compound & symmetry & case & method & remark & result \\
\hline
PrAg3Sb2 & P-3m1, No. 164 & - & SevenNet-0 (machine-learned potential) & without LO-TO splitting & highest zone-center phonon frequency 125 cm⁻¹ \\
Pd5In2 & Cccm & - & r²SCAN+rVV10 & - & density of states within about 0.4 eV of the Fermi level 0.335 states/eV per atom \\
U2NiZnSn2 & P-6m2 & - & r2SCAN & - & net magnetic moment 1.04 μB per atom \\
CsRbPtH4 & I-4m2, No. 119 & - & HSE06 & - & mean electron effective mass 0.66 electron masses \\
GeCl3F3Si & C2/m & at 4 GPa & LDA & - & mean electron effective mass 0.80 electron masses \\
AuCu7 & Fm-3m, No. 225 & - & GFN1-xTB (tight binding) & - & lowest optical phonon at the zone centre (negative if imaginary) 63.99 cm⁻¹ \\
MnCo4Al2Ga & Pmmm, No. 47 & - & r2SCAN & doubtful & density 7.424 g/cm³; mean distance to the nearest neighbour 2.446 Å; lattice constant a 2.915 Å; lattice constant b 3.989 Å; lattice constant c 7.970 Å; mean distance from the Ga site to its 14 nearest neighbours 2.636 Å \\
HfFeCu4 & F-43m, No. 216 & - & SevenNet-l3i5 (machine-learned potential) & - & formation energy -0.05 eV per atom \\
LaMn2SiN & Cmcm, No. 63 & - & MACE-MPA-0 (machine-learned potential) & - & volume 14.6 Å³ per atom \\
Sn2Si5C & I-4 & +1.2% biaxial strain in the (001) plane & PBEsol & doubtful: the gap is so narrow that the bands may be crossed or inverted & theoretical band gap 0.08 eV \\
thortveitite-type Mg2As2O7 & - & +2% uniaxial deformation along [010] & r²SCAN+rVV10 & - & hole mass (harmonic mean over directions) 1.404 m_e; median energy of the optical transitions 11.16 eV; energy relative to the unstrained cell 1.423 meV/atom; uniaxial stress, positive in tension 2.227 GPa \\
TiPtCoCu & Pmmm, No. 47 & - & mBEEF & doubtful: it includes the strain energy of another functional's geometry & formation energy -0.52 eV per atom \\
CrRh2Pb & I4/mmm, No. 139 & +2% (001) biaxial strain & TM & - & reflectance at 589 nm 62.72 %; refractive index at 589 nm 3.350; extinction coefficient at 589 nm 4.126; refractive index at 193 nm 1.665; extinction coefficient at 193 nm 2.053 \\
Nb2Pt5Al & Pmmm & - & PBEsol & - & formation energy -0.55 eV per atom \\
Co2AgCu & P4mm & - & PBEsol & - & lowest optical phonon at the zone centre (negative if imaginary) 106.2 cm⁻¹ \\
CsGaCdCl6 & P312, No. 149 & - & PET-OMAD-S (machine-learned potential) & - & shear modulus (Hill average) 6.54 GPa; Young's modulus (Hill average) 17.47 GPa; elastic constant C11 33.51 GPa; elastic constant C12 17.96 GPa; elastic constant C13 11.47 GPa; elastic constant C33 19.89 GPa \\
HfPtSe4 & P1, No. 1 & - & MACE-MPA-0+D3(BJ) (machine-learned potential) & - & formation energy -0.79 eV per atom \\
KLiAuAs & R3m, No. 160 & at the lattice parameters of KLiTlAs & HSE06 & - & theoretical band gap 0.00 eV \\
ordered Hg0.25Zn0.75S & P3m1, No. 156 & -1% (0001) biaxial strain & r2SCAN & - & lowest optical phonon at the zone centre (negative if imaginary) 27.75 cm⁻¹ \\
TiNbN2 & P4/mmm & +1.6% biaxial strain in the (001) plane & PBEsol & - & volume 10.2 Å³ per atom \\
NiSe2 & P63/mmc, No. 194 & - & r2SCAN & - & density of states within about 0.2 eV of the Fermi level 0.548 states/eV per atom \\
Y2SeO6 & I-42m & -3% biaxial strain in the (110) plane, other dimensions held & AM05 & - & mean electron effective mass 0.79 electron masses \\
RbAuS2 & Cmcm, No. 63 & - & PBEsol & - & mean electron effective mass 0.60 electron masses \\
GdCuO2 & P63/mmc, No. 194 & - & PBEsol+SOC & - & net magnetic moment 1.74 μB per atom \\